Computed values

We ran optB88-vdW on GaAlAsSb (space group P3m1) (remark: doubtful) and found that its shear modulus (Hill average) is 29.44 GPa, its Young's modulus (Hill average) is 74.06 GPa, its elastic constant C11 is 90.23 GPa, its elastic constant C12 is 37.22 GPa, its elastic constant C13 is 21.54 GPa and its elastic constant C33 is 118.2 GPa.

When hexagonal ScN (space group #194) (NiAs-type before relaxation) is calculated with MACE-MPA-0 (machine-learned potential), the shear modulus (Hill average) is 111.2 GPa, the Young's modulus (Hill average) is 277.7 GPa, the energy relative to the rocksalt structure is 347.7 meV/atom, the Poisson's ratio (Hill average) is 0.249, the longitudinal speed of sound in a polycrystal is 9.026 km/s and the transverse speed of sound in a polycrystal is 5.218 km/s.

We ran SevenNet-l3i5 (machine-learned potential) on trigonal Ti2NbCN2 (space group #156) and found that its shear modulus (Hill average) is 141.4 GPa, its Young's modulus (Hill average) is 364.5 GPa, its elastic constant C11 is 461.8 GPa, its elastic constant C12 is 202.4 GPa, its elastic constant C13 is 197.2 GPa and its elastic constant C33 is 467.0 GPa.

We ran PBE on rhombohedral ordered AlP0.5Sb0.5 (space group #160) (P = 2 GPa) and found that its shear modulus (Hill average) is 37.10 GPa, its Young's modulus (Hill average) is 94.30 GPa, its elastic constant C11 is 123.6 GPa, its elastic constant C12 is 42.51 GPa and its elastic constant C13 is 36.91 GPa.

We ran EAM (force field) on tetragonal Co3Pt2Ni3 (space group #99) and found that its shear modulus (Hill average) is 60.87 GPa, its Young's modulus (Hill average) is 165.8 GPa, its elastic constant C11 is 243.4 GPa, its elastic constant C12 is 179.7 GPa, its elastic constant C13 is 179.4 GPa and its elastic constant C33 is 242.3 GPa.

We ran PBE on rhombohedral NaCu3OS (space group #160) and found that its shear modulus (Hill average) is 4.63 GPa, its Young's modulus (Hill average) is 13.33 GPa, its elastic constant C11 is 41.90 GPa, its elastic constant C12 is 32.41 GPa and its elastic constant C13 is 32.07 GPa.

We ran MACE-MPA-0 (machine-learned potential) on triclinic YInSiGeO7 (space group #1) and found that its shear modulus (Hill average) is 50.97 GPa and its Young's modulus (Hill average) is 134.8 GPa.

We ran MACE-MPA-0 (machine-learned potential) on rhombohedral HfCoGe2Si2 (space group #160) and found that its shear modulus (Hill average) is 55.40 GPa, its Young's modulus (Hill average) is 143.9 GPa, its elastic constant C11 is 162.5 GPa, its elastic constant C12 is 83.86 GPa, its elastic constant C13 is 89.40 GPa and its elastic constant C33 is 244.8 GPa.